Formula  Functional  d$_{min}$(Si–Ti), adsorbate Si to surface Ti [angstrom]  Shortest Si(adsorbate)–Si(surface) bond length [angstrom]  Intra-adsorbate C–H bond length [angstrom]  Intra-adsorbate C–Si bond length [angstrom]  Intra-adsorbate Si–Cl bond length [angstrom]
SiClCH₃/C54-TiSi₂(111) (Si-terminated)  rev-vdW-DF2  2.54  2.57  1.10  1.89  2.12